Task: estimate the transition-state theory on r²SCAN+rVV10 (no better than guessing on published processes) result for the initial uptake of tricarbonyl(1,3-cyclohexadiene)ruthenium after the inhibitor acetylacetone (enol) (100 Pa; a full layer wherever it stays) on uncovered TiN(100) vs. amorphous Si₃N₄ functionalized with NH₂ at 4.3/nm² and NH at 4.3/nm² (precursor at 10 Pa) (remark: this method missed its lab check on sticking probabilities; first steps on ideal surfaces, not a film's selectivity; one patch of a glass that a learned potential made; the slab has a lower form; this approach missed its lab check on selectivity; uptake on TiN(100) may be too low).
Answer: base-10 logarithm of the TiN(100)-to-Si₃N₄ uptake rate ratio at 150 °C -22.9, base-10 logarithm of the TiN(100)-to-Si₃N₄ uptake rate ratio at 250 °C -19.0 and base-10 logarithm of the TiN(100)-to-Si₃N₄ uptake rate ratio at 350 °C -16.3